Calculated properties

[HISS] Mg3ZnSe4 [I-42m]: CBM effective mass = 0.20 m₀
[DFT (PBEsol)] monoclinic NbTaZn₄N₆ [Cm]: CBM effective mass = 0.73 m₀
[DFT (r2SCAN)] Ag2CaSnS4 [I-42m]: CBM effective mass = 0.26 m₀
[hybrid DFT (HSE06)] monoclinic Cu₂ZnGeTeSe₃ [Cm]: CBM effective mass = 0.10 m₀
[r2SCAN+D3(BJ)-ATM] monoclinic In₂ZnSeS₃ [Cm]: CBM effective mass = 0.19 m₀
[DFT (r2SCAN)] orthorhombic HfZnMgO₄ [Imma]: CBM effective mass = 0.39 m₀
[hybrid DFT (HSE06)] tetragonal CaBa₄O₅ [I4/m] (remark: doubtful): CBM effective mass = 0.54 m₀
[DFT (LDA)] tetragonal AlIn₄P₅ [I-4m2]: CBM effective mass = 0.08 m₀
[r2SCAN-L] Y2Se2Te [P-3m1]: CBM effective mass = 0.46 m₀
[DFT (r2SCAN)] Mg2AlBiO6 [R3]: CBM effective mass = 0.45 m₀
[LAK] BAlPSb [R3m]: CBM effective mass = 0.33 m₀
[optB88-vdW] tetragonal Zn₄SnSe₅ [I-4m2] (remark: doubtful): CBM effective mass = 0.39 m₀
[rVV10] monoclinic Ca₄O₄Br₃Cl [Cm] (remark: doubtful): CBM effective mass = 1.35 m₀
[hybrid DFT (HSE06)] GaB3N4 [P-43m]: CBM effective mass = 0.46 m₀
[DFT (r2SCAN)] orthorhombic GaAl₃C₂O₂ [Fmm2]: CBM effective mass = 0.28 m₀
[mBEEF] NaPdO6Br [P312] (remark: doubtful): CBM effective mass = 1.27 m₀
[optB88-vdW] monoclinic Al₃BN₂P₂ [Cm]: CBM effective mass = 0.50 m₀
[DFT (LDA)] orthorhombic MoHg₃N₄ [Pmn2₁]: CBM effective mass = 1.25 m₀
[DFT (r2SCAN)] tetragonal SnMgNa₂Se₄ [I-4]: CBM effective mass = 0.31 m₀
[DFT (r2SCAN)] cubic HgMg₃S₄ [P-43m]: CBM effective mass = 0.23 m₀
[DFT (LDA)] monoclinic Mo₃S₅Te [Cm]: CBM effective mass = 0.75 m₀
[optB86b-vdW] trigonal ZnLiRbTe₂ [P3m1]: CBM effective mass = 0.13 m₀
[r2SCAN+D3(BJ)] monoclinic Be₂Si₂As₃P [C2]: CBM effective mass = 0.39 m₀
[hybrid DFT (HSE06)] orthorhombic MnPSe [Pmn2₁]: CBM effective mass = 0.38 m₀